Calculated properties

In5N2PAs2 (R3m), +2.4% biaxial strain in the (0001) plane / r2SCAN meta-GGA / lowest optical-branch frequency at the BZ center (negative for an imaginary mode): 34.34 cm-1
rhombohedral ordered SnS0.25Se0.25Te0.5 (R-3m, no. 166) / vdW-DF2 / lowest optical-branch frequency at the BZ center (negative for an imaginary mode): -75.22 cm-1
AgNi2Ga (P4/mmm) / HSE06 hybrid DFT / lowest optical-branch frequency at the BZ center (negative for an imaginary mode): 103.8 cm-1
trigonal intermetallic LaAu2ZnGa2 (P-3m1, no. 164) / DFT (PBEsol) / lowest optical-branch frequency at the BZ center (negative for an imaginary mode): 55.80 cm-1 / basal-plane resistivity due to electron-phonon scattering at room temperature: 29.18 μΩ-cm / phonon-induced electrical resistivity in the c direction at room temperature: 58.53 μΩ-cm / electron-phonon mass enhancement parameter λ: 0.742 / average distance an electron travels between collisions at room temperature: 4.161 nm
cubic rubidium niobium manganese fluoride Rb2NbMnF6 (Fm-3m, no. 225) / HSE06 hybrid DFT / lowest optical-branch frequency at the BZ center (negative for an imaginary mode): 49.31 cm-1
BaRh2Sn (R-3m), -0.75% uniaxial strain along [0001] / DFT (PBEsol) / lowest optical-branch frequency at the BZ center (negative for an imaginary mode): 57.21 cm-1
cubic palladium thallium chloride PdTl2Cl6 (Fm-3m, no. 225) / r2SCAN meta-GGA / lowest optical-branch frequency at the BZ center (negative for an imaginary mode): 30.05 cm-1 / Δn (n_e − n_o): 0.000
YAlN2 (P3m1) / r2SCAN meta-GGA / lowest optical-branch frequency at the BZ center (negative for an imaginary mode): 175.3 cm-1 / orientation-averaged phonon thermal conductivity at room temperature: 20.71 W/m-K / phonon thermal conductivity perpendicular to the c-axis at room temperature: 21.92 W/m-K / κ_ph ∥ c at room temperature: 18.29 W/m-K / directionally averaged lattice thermal conductivity at room temperature without isotope scattering: 20.72 W/m-K
tetragonal LaAgOSe (P4/nmm, no. 129), +2% uniaxial strain along [001] / HSE06 hybrid DFT / lowest optical-branch frequency at the BZ center (negative for an imaginary mode): 40.49 cm-1
monoclinic Fr2Ga2As2O (C2/m, no. 12) / PET-MAD-S 1.6 (machine-learned potential) / lowest optical-branch frequency at the BZ center (negative for an imaginary mode): 36.77 cm-1
hexagonal SrZnOTe (P63mc, no. 186), +1.5% biaxial strain in the (10-10) plane, other dimensions held / DFT (PBEsol) / lowest optical-branch frequency at the BZ center (negative for an imaginary mode): 35.35 cm-1 / ⟨ε_∞⟩: 6.163 / mean long-wavelength refractive index: 2.483
cubic indium tin antimonide InSnSb (F-43m, no. 216) / HSE06 hybrid DFT / lowest optical-branch frequency at the BZ center (negative for an imaginary mode): 56.17 cm-1